Computed values

Crystal  Symmetry  Method  Result  experiment
Al3CoNiTi  I4/mmm, tetragonal  MACE-MPA-0 (machine-learned potential)  Hill shear modulus 83.39 GPa; E_Hill 212.4 GPa; highest zone-center phonon frequency of the computed cell 347.4 cm-1; mixing energy relative to TiNi2Al3 and TiCo2Al3 in the P4/mmm structure 10.04 meV/atom; Hill-averaged Poisson ratio 0.274; polycrystalline longitudinal sound velocity 7.205 km s⁻¹  -
AgCuGeHgS4  I-4, tetragonal  PET-OMat-S (machine-learned potential)  Hill shear modulus 21.52 GPa; E_Hill 57.72 GPa; elastic tensor component C11 79.25 GPa; elastic tensor component C12 53.89 GPa; elastic tensor component C13 50.78 GPa; elastic tensor component C33 75.88 GPa  -
LuIrF6  R-3  BLYP  Hill shear modulus 21.24 GPa; E_Hill 50.26 GPa; elastic tensor component C11 47.54 GPa; elastic tensor component C12 0.74 GPa; elastic tensor component C13 25.87 GPa  -
Ag5AuCa3Mg3  Cm, monoclinic  PET-OMat-S (machine-learned potential)  Hill shear modulus 17.06 GPa; E_Hill 43.82 GPa; highest zone-center phonon frequency of the computed cell 234.9 cm-1; mixing energy relative to CaMgAu2 and CaMgAg2 in the R-3m structure -5.597 meV/atom; Hill-averaged Poisson ratio 0.285; polycrystalline longitudinal sound velocity 3.185 km s⁻¹  -
BrCa2IO  C2/m, monoclinic  SevenNet-l3i5 (machine-learned potential)  Hill shear modulus 7.76 GPa; E_Hill 20.64 GPa; Hill-averaged Poisson ratio 0.330; polycrystalline longitudinal sound velocity 2.987 km s⁻¹; speed of sound (shear waves, polycrystal) 1.504 km s⁻¹; Debye temperature (elastic) 162.8 K  -
rhodium  -  PET-OMAD-S (machine-learned potential)  Hill shear modulus 177.8 GPa; E_Hill 438.9 GPa; elastic tensor component C11 472.7 GPa; elastic tensor component C12 176.0 GPa; elastic tensor component C44 200.7 GPa; highest zone-center phonon frequency of the computed cell 225.4 cm-1  shear modulus 147 GPa (fcc, 298 K, annealed), Young's modulus 380 GPa (fcc), C11 413 GPa (single crystal), C12 194 GPa (fcc, 300 K), C44 184 GPa (single crystal)
Cu2Nb  I4/mmm, tetragonal  PET-OMat-S (machine-learned potential)  Hill shear modulus 56.41 GPa; E_Hill 150.4 GPa; elastic tensor component C11 241.1 GPa; elastic tensor component C12 114.8 GPa; elastic tensor component C13 119.2 GPa; elastic tensor component C33 177.1 GPa  -
AsIn5PSb3  R3m, rhombohedral  PET-OMat-S (machine-learned potential)  Hill shear modulus 20.36 GPa; E_Hill 52.54 GPa; elastic tensor component C11 72.88 GPa; elastic tensor component C12 28.83 GPa; elastic tensor component C13 22.50 GPa; elastic tensor component C33 82.48 GPa  -
ScIn2AlO6  C2/m  MACE-MPA-0 (machine-learned potential)  Hill shear modulus 80.33 GPa; E_Hill 206.8 GPa; Hill-averaged Poisson ratio 0.287; polycrystalline longitudinal sound velocity 6.831 km s⁻¹; speed of sound (shear waves, polycrystal) 3.730 km s⁻¹; Debye temperature (elastic) 549.7 K  -
NiSi3VZr  Amm2, orthorhombic  MACE-MPA-0 (machine-learned potential)  Hill shear modulus 64.33 GPa; E_Hill 166.1 GPa; Hill-averaged Poisson ratio 0.291; polycrystalline longitudinal sound velocity 6.300 km s⁻¹; speed of sound (shear waves, polycrystal) 3.422 km s⁻¹; Debye temperature (elastic) 467.6 K  -
Ga2InLaPd  I-4m2, tetragonal  SevenNet-l3i5 (machine-learned potential)  Hill shear modulus 23.68 GPa; E_Hill 64.75 GPa; elastic tensor component C11 105.1 GPa; elastic tensor component C12 62.44 GPa; elastic tensor component C13 68.93 GPa; elastic tensor component C33 126.5 GPa  -
GePb2Sn  P3m1, trigonal  PET-OMAD-S (machine-learned potential)  Hill shear modulus 13.53 GPa; E_Hill 36.13 GPa; elastic tensor component C11 54.77 GPa; elastic tensor component C12 28.26 GPa; elastic tensor component C13 24.48 GPa; elastic tensor component C33 64.33 GPa  -